Calculated properties

[r2SCAN] Sn2CrTe2F2 in P-4m2, +1.5% biaxial strain in the (001) plane (remark: not the ground state): total magnetic moment per atom = 0.0 μB/atom
[r2SCAN] La2MnO4 in I4/mmm: total magnetic moment per atom = 0.6 μB/atom
[r2SCAN] Co3CuAl3 in R3m: total magnetic moment per atom = 0.8 μB/atom
[AM05] Co3Pd in Pmmn: total magnetic moment per atom = 1.4 μB/atom
[HSE06] manganese diselenide (MnSe2) in P-3m1: total magnetic moment per atom = 1.0 μB/atom [experiment: MnSe2 (P-3m1): saturation moment per atom = 1.3 μB (monolayer, film, approximate, MBE-grown on GaSe-seeded GaAs)]
[optB88-vdW] TiMn2Ga5 in I4/mmm: total magnetic moment per atom = 0.6 μB/atom
[optPBE-vdW] TiWCo5RhAl4 in Pmmm: total magnetic moment per atom = 0.2 μB/atom
[HSE06] Na2HgMnCl6 in R3, magnetic ordering: ferromagnetic: total magnetic moment per atom = 0.5 μB/atom